[r2SCAN+DMFT at 600 K with U = 8.5 eV, paramagnetic] monoclinic Ag2CuRuO4 [P2/m], u: 8.5, double counting: following, kelvin: 600: max. long-lived local moment m_z (DMFT, PM phase) = 1.71 μB, largest equal-time local moment ⟨m_z²⟩^(1/2) from dynamical mean-field theory (DMFT) = 2.05 μB
[r2SCAN+DMFT at 600 K, paramagnetic] pyrochlore Lu2V2O7, double counting: following, kelvin: 600: max. long-lived local moment m_z (DMFT, PM phase) = 0.98 μB
[r2SCAN+DMFT at 600 K, paramagnetic] defect chalcopyrite MnGa2Se4, double counting: following, kelvin: 600: max. long-lived local moment m_z (DMFT, PM phase) = 4.79 μB, largest equal-time local moment ⟨m_z²⟩^(1/2) from dynamical mean-field theory (DMFT) = 4.81 μB